Calculated properties

| formula | space group | case | functional | remark | result |
|---|---|---|---|---|---|
| Mg4Hf7N12 | C2 | (001)-oriented surface | DFT (r2SCAN) | may be polar | γ_surf 1.47 J/m^2 |
| ZrSiS | P4/nmm | - | DFT (r2SCAN) | - | modulus of rigidity 94 GPa; Young's modulus E 228 GPa |
| TlCu15ZnBe7Ge8Te32 | P1 | - | HSEsol | - | atomic volume 25.7 Å^3/atom |
| KLi2Pt6Al12 | R-3m | - | DFT (r2SCAN) | - | E_f -0.89 eV atom⁻¹ |
| NaSr3SnSe3 | I-43m | - | hybrid DFT (HSE06) | - | computed band gap Eg 1.98 eV |
| Cu3Mg2VO6 | C2/m | - | hybrid DFT (HSE06) | - | computed band gap Eg 1.04 eV |
| Ba2PtO3 | Immm | - | G₀W₀@r²SCAN (with r²SCAN's spin-orbit coupling added) | - | computed direct bandgap Eg,dir (G0W0 with SOC) 1.97 eV; computed difference between the direct and fundamental band gaps (G0W0+SOC) 0.06 eV |
| GeSi2 | I41/amd | - | hybrid DFT (HSE06) | - | computed minimum direct energy gap 1.03 eV; computed fundamental gap including spin–orbit effects 0.98 eV |
| K2InGaS4 | C2/c | - | DFT (r2SCAN) | - | B0 30 GPa |
| TlCu3S2 | C2/m | - | hybrid DFT (HSE06) | - | computed band gap Eg 1.16 eV |
| chalcopyrite BeSiAs2 | I-42d | (100)-oriented surface, slab: large | the study of adsorption in HSE06+D4 (starting from r²SCAN's structures) | - | CO adsorption energy (HSE06+D4) -1.18 eV |
| RbZr4O2N3 | R3m | - | DFT (r2SCAN) | - | modulus of rigidity 96 GPa; Young's modulus E 243 GPa |
| Hf2Ru5Ga2 | Cmcm | (100) surface | DFT (r2SCAN) | - | γ_surf 2.16 J/m^2 |
| FeCo3Pt2 | P2/c | neutral iron vacancy | DFT (r2SCAN) | - | ΔM_tot per vacancy -2.23 μ_B |
| CoCuGe2 | P21 | - | DFT (r2SCAN) | - | atomic volume 13.3 Å^3/atom |
| NaB3CN2 | Cmcm | - | hybrid DFT (HSE06) | - | computed band gap Eg 1.68 eV |